crystal  symmetry  case  method  remark  result
a free-standing (111) film of 5 cation layers cut from polar orthorhombic (Pca21) Hf0.5Zr0.5O2  -  polar axis c, Hf and Zr in alternate planes, with 1 HCl taken up on each face per 45 Å² cell  one-shot HSE06 on r2SCAN+rVV10 orbitals and geometries  not checked against measurements; sensitive to the arrangement of H  IP − IP_bare (each from the bulk valence band edge and averaged over both faces) 0.92 eV
freestanding HfO2 membrane with (011) faces and 8 cation layers, derived from the polar oIII polymorph (Pca2_1)  -  polarization along c, 1 OH⁻ adsorbed on the positive surface and 1 H⁺ on the negative surface per 37 Å² cell  r2SCAN+rVV10  not checked against measurements  mean M–(μ_2-O) bond distance on the face with negative bound charge 2.05 Å; mean Bader charge on O atoms coordinated to 2 cations on the negatively poled surface -1.31 e; mean M–(μ_3-O) bond distance on the face with negative bound charge 2.11 Å; mean Bader charge on O atoms coordinated to 3 cations on the negatively poled surface -1.31 e; avg. OH–cation bond length (CN 2, negative polar face) 2.19 Å; avg. Bader partial charge of OH (bound to 2 cations, negative polar surface) -0.71 e
θ-tantalum nitride  -  substitutional Sn on the Ta site  DFT (r2SCAN)  not checked against measurements  relaxation volume 4.5 Å3; slope of the defect formation energy versus biaxial strain in the (001) plane (tensile positive) -81 meV/%; ∂E_form/∂ε for [100] uniaxial loading with free lateral relaxation, tensile strain positive -29 meV/%
aluminum antimonide  F-43m  intrinsic stacking fault on (111), in-plane biaxial strain of +2% (positive = tensile)  PBEsol on r2SCAN geometries  -  fault-induced potential step ΔV (electron potential energy), crossing towards the cation face 0.016 eV
ZnEt2 adsorbed on amorphous InGaZnO4 with 6.9 OH per nm²  -  not dissociated, surface concentration 0.43E14 cm-2  r2SCAN+rVV10  one small patch, and a learned potential made the glass; the surface is metastable, as it has a lower form  q_ads (Bader, net) -0.02 e; shift in the local vacuum level above the surface upon adsorption 0.00 eV
gas-phase ion-pair formation e⁻ + NiF(dmap) → NiF⁻ + dmap⁺ (rearranged) + e⁻  -  dmap: 1-dimethylamino-2-propoxo  ωB97M-V//ωB97X-D3(BJ)  not checked against measurements; a ground state's spin is unsure; an electronic state is unsure  thermochemical onset at 0 K 7.88 eV
indium zinc oxide (amorphous, 1 In per 2 Zn)  -  O atom (bonded to 2 In and 2 Zn; 3.60 Å from the defect) at an O vacancy (charge 0; the missing O was bonded to 2 In and 2 Zn; nearest metals Zn at 1.7 Å, In at 1.8 Å, In at 2.1 Å, Zn at 2.9 Å and Zn at 3.5 Å)  HSE06 on r2SCAN geometries  such values missed their lab check; a learned potential made the glass; it may ionize in a larger cell  ¹⁷O C_Q 2.67 MHz
gas-phase reaction InHBr2 → InBr2 + H  -  -  ωB97M-V//PBE0-D3(BJ)  not checked against measurements  BDE at 298 K 279.5 kJ/mol; reaction Gibbs free energy at 298 K and 1 bar 245 kJ/mol; reaction Gibbs free energy at 500 K and 1 bar 222 kJ/mol; reaction Gibbs free energy at 700 K and 1 bar 198 kJ/mol
amorphous Si3N4 with surface densities of 4.3 NH2 and 4.3 NH per nm²  -  inhibitor layer of chlorotrimethylsilane (bound by SiMe3Cl + H* → SiC3H9* + HCl), A = 1.16 nm² per cell  HSE06-D3(BJ)//r2SCAN+rVV10  r2SCAN+rVV10 missed its lab check on layers' densities and losses; one patch of a glass that a learned potential made; the full layer is unfavourable at 200 °C and 100 Pa; the slab has a lower form; this layer may not form  reaction energy per additional molecule on increasing the coverage from 1.7 to 2.6 nm⁻² 0.43 eV; reaction energy per additional molecule on increasing the coverage from 2.6 to 3.4 nm⁻² 0.99 eV
molybdenite (molybdenum disulphide)  P6_3/mmc  defect pair of substitutional C on the S site and substitutional Ti on the Mo site, 2H polytype, at the measured lattice, charge -1, Cs symmetry, local vibrational mode: the highest of 3  DFT (r2SCAN)  -  mode kinetic energy fraction on the defect C 0.86; fractional contribution to the mode kinetic energy from a Ti neighbour 2.04 Å away from the C of the defect 0.07; fractional contribution to the mode kinetic energy from a Mo neighbour 2.00 Å away from the C of the defect 0.04; angle of the mode eigenvector to the crystallographic c axis at the defect's carbon atom 79 degrees
aqueous equilibrium [Al(C2H7O7P2)(H2O)4]²⁺ + H2O ⇌ [Al(C2H6O7P2)(H2O)5]⁺ + H⁺  -  ligand, in any protonation state: 1-hydroxyethane-1,1-diphosphonate  ωB97M-V/C-PCM//B3LYP-D4 with no outer waters and a literature proton hydration energy  the same calculation in ωB97M-V/SMD missed its lab check  pK_a at 25 °C -4.4
oxygen vacancy in amorphous In–Zn–O (In:Zn = 5:1)  -  realization no. 1 of the 174-atom cell, electron chemical potential at the CBM, atomic reference ½O2  HSE06 (relaxed in HSE06)  a learned potential made the glass; not checked against measurements  E_form (q = +2, most stable site) 1.22 eV; E_form (q = 0, most stable site) 1.98 eV